crystal	space group	case	method	remark	result
Y5RhPd4	No. 123	(101) surface, 6.8 Å thick film	r2SCAN	-	surface formation energy 1.43 J m-2
GeSe2	No. 122	neutral V_Se defect, Ge-rich limit, 30-atom supercell	PBEsol+D3(BJ)	doubtful: it includes the strain energy of another functional's geometry	formation energy 1.21 eV
Mn3Al3Si2Ge	No. 42	-	PBEsol	-	ΔEf -0.40 eV per atom
PtV2Se6	No. 12	freestanding sheet, 1-layer	r2SCAN+D3(BJ)	-	ΔEf -0.58 eV per atom
Fe6SiGe2	P-62m	-	PBEsol+SOC	-	theoretical energy band gap 0.00 eV
Ti2V2GeSi	No. 99	Hf_V defect, substitution level 1/8	PBEsol	-	mean density of states in a window of roughly ±0.4 eV centred on EF 0.629 states/eV per atom
Ti2GaC	No. 166	(11-20) surface, 4.6 Å thick film	HSE06	-	mean density of states in a window of roughly ±0.2 eV centred on EF 0.477 states/eV per atom
RbAgHgTe2	C2/m	(100) surface, 20.6 Å film	r2SCAN	-	conduction band minimum below the vacuum level 3.41 eV
MgLa2Zn	No. 225	-	PET-MAD-S 1.6 (machine-learned potential)	-	bulk elastic modulus 35 GPa
Sr5Ca	P-62m	-	r2SCAN	-	ΔEf 0.01 eV per atom
Ga5As4Sb	No. 119	neutral V_Ga defect (site 3 of 3), 30 atoms per supercell, pure elements as reference	r2SCAN	-	formation energy 2.58 eV
Rb2AuBr4	P4/mmm	-	r2SCAN	-	mass density 4.314 g/cm^3; mean nearest-neighbour (NN) spacing 2.852 angstrom; a 7.644 angstrom; c-axis lattice parameter 4.528 angstrom; mean interatomic distance between rubidium and its 8 nearest neighbouring atoms 3.528 angstrom